Calculated properties

We ran DD-RSH-CAM on Si$_\text{Al}$ in YAl$_{3}$N$_{4}$ [#8] (an ordered alloy, on the 2a site with 4 N neighbours at a mean 1.96 Å) (remark: this method missed its lab check) and found that its most positive stable charge state is 1 e and its lowest charge state that is stable is -1 e.